DFT-r2SCAN gives intermetallic Ni9In2Sn (space group P4/mmm) a lattice constant a of 3.696 Å and a lattice constant c of 11.09 Å.
DFT-HSE06 gives the (001) surface of NiBi2O6 (space group P42/mnm) (4.9 Å film) (remark: doubtful: it includes the strain energy of another functional's geometry) a surface energy of 1.59 J/m2.